Within PBE0, Ca3ZrTi2Si3O15 in C2/c is found to have a computed band gap with SOC of 5.79 eV, a mass density of 3.66 g/cm³ and a ΔE vs. competing phases of 9 meV/atom.
Sr2PaP3 in C2/c was studied in r2SCAN+rVV10, where its V/N equals 26.4 Å³/atom.
GaH2P3O10·2H2O in P2/c was studied in HSE06+D3, where its enthalpy of formation equals -1.78 eV atom⁻¹.
Within HSEsol, BaYTiN3 in C2/c is found to have a high-frequency dielectric constant of 7.16, a lowest Γ-point optical vibrational wavenumber of 64 cm⁻¹ and a highest phonon frequency at Γ with the non-analytical term correction of 835 cm⁻¹.
Within hybrid DFT (HSE06), Cu2AlGe2Si2BAs8 in P-4 is found to have a V/N of 20.4 Å³/atom.
NiGeS in Pbca was studied in r2SCAN+rVV10, where its magnetic moment equals 0.00 Bohr magnetons per atom.
Within DFT (r2SCAN), Cr2MoCN2 in P6_3/mmc is found to have a bulk elastic modulus of 276 GPa.
Na4Pd2O in C2/c was studied in DFT (PBEsol), where its computed band-gap energy equals 0.00 eV.